DFT results

hafnium triselenide (HfSe₃), neutral Vac_{Se} (4-fold site) in a sheet, 32 atoms per supercell
functional: r2SCAN+SOC
remark: doubtful
electron work function: 5.48 eV

Ru₃Rh (space group Imm2, No. 44), (100) face, 5.4 Å thick film
functional: DFT-r2SCAN
electron work function: 4.56 eV

SrMgIn₃ (space group I4̄m2, No. 119), (100) face, 7.0 Å thick film
functional: DFT-PBEsol
electron work function: 3.80 eV

Y₂InP (space group R3̄m, No. 166), (112̄0) face, 7.7 Å thick film
functional: DFT-HSE06
electron work function: 3.03 eV

Na₂Cu₂CrTe₄ (space group C2/m, No. 12), (010) face, 4.0 Å thick film
functional: DFT-PBEsol
electron work function: 4.75 eV

Ir₂NiGe₄ (space group C2/m, No. 12), (110) face, 10.1 Å thick film
functional: DFT-PBEsol
electron work function: 4.76 eV

SmScO3 (space group Pnma), (100) surface, 5.7 Å film
functional: DFT-PBEsol
electron work function: 4.73 eV

bct tin (space group I4/mmm, No. 139), (101) face, 7.7 Å thick film
functional: DFT-r2SCAN
electron work function: 3.92 eV
expt.: Sn (I41/amd): work function = 4.4 eV (clean surface in vacuum)

Mn₂SSe₂ (space group R3̄m, No. 166), ultrathin sheet, 2-layer-thick film
functional: DFT-HSE06
remark: doubtful
electron work function: 5.88 eV

BaCuSi (space group P4/nmm, No. 129), (100) face, 4.2 Å thick film
functional: DFT-r2SCAN
electron work function: 3.39 eV

Ta₅W₄Zn, (101)-oriented slab, ~13 Å slab cut parallel to the {510} planes of the cubic parent structure
functional: vdW-DF3-opt2
electron work function: 4.23 eV

Sc₄Rh₃Cu (space group P4/mmm, No. 123), (110) face, 6.7 Å thick film
functional: r2SCAN+SOC
electron work function: 3.93 eV

CaZnGa₃ (space group I4̄m2, No. 119), (100) face, 6.2 Å thick film
functional: DFT-PBEsol
electron work function: 4.01 eV

Sc₄InAl (space group P6̄m2, No. 187), (112̄0) face, 4.9 Å thick film
functional: DFT-PBEsol
electron work function: 3.55 eV

Pd₂SnSe₃ (space group P3̄m1, No. 164), (0001) face, 15.0 Å thick film
functional: DFT-HSE06
electron work function: 4.64 eV

Sc₄Ag₂ZnGa (space group R3̄m, No. 166), (112̄0) face, 11.8 Å thick film
functional: DFT (LDA)
electron work function: 4.01 eV

LaScIn (space group P4/nmm, No. 129), (001) face, 7.8 Å thick film
functional: DFT-PBEsol
electron work function: 2.70 eV

Hf₃ZrBi₂P₂ (space group P3m1, No. 156), (112̄0) face, 7.6 Å thick film
functional: HSEsol
electron work function: 4.12 eV

Pt2ZnGe2 (space group P-3m1), (0001) surface, 10.3 Å film
functional: DFT (LDA)
electron work function: 4.94 eV

Hf₂ZrTiN₄ (space group P3m1, No. 156), (112̄0) face, 7.7 Å thick film
functional: rev-vdW-DF2
electron work function: 3.95 eV

Zr₂AgAl (space group I4/mmm, No. 139), (100) face, 6.4 Å thick film
functional: mBEEF
electron work function: 3.84 eV

Ti₃MoCo₂ (space group P4/mmm, No. 123), (101) face, 5.7 Å thick film
functional: DFT-HSE06
electron work function: 3.90 eV

Sc₅S₂ (space group C2/c, No. 15), (001) face, 9.3 Å thick film
functional: DFT-r2SCAN
electron work function: 3.38 eV

MgZrRh (space group Pnma, No. 62), (100) face, 11.1 Å thick film
functional: DFT-HSE06
electron work function: 3.64 eV